{"formula": "alpha-Al2O3", "sg": "R-3c, no. 167", "case": "Ca on the Al site (Ca_Al), charge +2, spin 3/2, about C3 symmetry, nucleus: Ca with 6 O at 2.16 to 2.27 Å, part of the defect, 4.12 Å from the atom with the most spin", "xc": "HSE06", "remark": "the ground state is unsure", "eQV_zz/h for ⁴³Ca [MHz]": -1.38, "η_Q": 0.00, "net unpaired spin inside the atomic Voronoi polyhedron [electrons]": 0.041, "local s-channel spin population (PAW-sphere projection) [electrons]": 0.010, "atomic p spin population ρ_p (PAW sphere) [electrons]": 0.016, "N_d↑ − N_d↓ in the atom's PAW sphere [electrons]": 0.020}
{"formula": "beta-Ga2O3", "sg": "C2/m", "case": "Ca on Ga's site next to In on Ga's site, charge +1, spin 1, on the Ga site with 6 O at a mean 2.00 Å and the Ga site with 6 O at a mean 2.00 Å, about C1 symmetry, nucleus: Ca with 6 O at 2.13 to 2.32 Å, part of the defect, 2.32 Å from the atom with the most spin", "xc": "HSE06", "eQV_zz/h for ⁴³Ca [MHz]": 4.52, "η_Q": 0.71, "net unpaired spin inside the atomic Voronoi polyhedron [electrons]": -0.003, "local s-channel spin population (PAW-sphere projection) [electrons]": -0.002, "N_d↑ − N_d↓ in the atom's PAW sphere [electrons]": -0.003}
{"formula": "AlN", "case": "Ca–Ca complex (Ca_Al–Ca_Al), charge 0, spin 1, about C1 symmetry, nucleus: Ca with 5 N at 2.16 to 2.70 Å, part of the defect, 2.27 Å from the atom with the most spin", "xc": "DD-PBE0 on HSE06 geometries", "eQV_zz/h for ⁴³Ca [MHz]": 3.57, "net unpaired spin inside the atomic Voronoi polyhedron [electrons]": 0.052}